Crystal & Space group & Method & Result \\
\hline
La₆PS₅ & C2/m, No. 12 & r2SCAN+rVV10 & formation energy -2.4 eV per atom \\
Ba₂Au₄Zn₃Al & P4̄m2, No. 115 & DFT (r2SCAN) & computed band gap with spin-orbit coupling 0.00 eV \\
Ag3Au13 & Amm2 & DFT (r2SCAN) & states at the Fermi level per eV per atom of its element (Ag 4d) 0.039; states at the Fermi level per eV per atom of its element (Au 5d) 0.076 \\
Sc₅Mg₂₄ & I4̄3m, No. 217 & DFT (r2SCAN) & magnetisation 0.031 T; spin polarisation at Fermi level 23 % \\
KSr₂RuO₅ & Immm, No. 71 & r2SCAN shifted to the HSE06 gap & refractive index at long wavelengths 2.17; electronic permittivity 4.71; refractive index at 589 nm 2.34; birefringence at long wavelengths 0.172; birefringence at 589 nm 0.305; Abbe number 6.3 \\
RbAgBiBr₆ & C2, No. 5 & hybrid DFT (HSE06) & computed band gap 1.2 eV \\
Ag₃F₂ & I4/mmm, No. 139 & DFT (r2SCAN) & wavelength (dip in reflectance) 620 nm; reflectance (dip in reflectance) 10 % \\
FeNi₄Ru & P1̄, No. 2 & DFT (r2SCAN) & plasma frequency 3.32 eV; rms Fermi velocity 2.27 ×10⁵ m/s; resistivity times mean free path 12.5 ×10⁻¹⁶ Ω m²; lowest plasma frequency 2.71 eV; highest plasma frequency 3.80 eV; resistivity times mean free path along best axis 10.4 ×10⁻¹⁶ Ω m² \\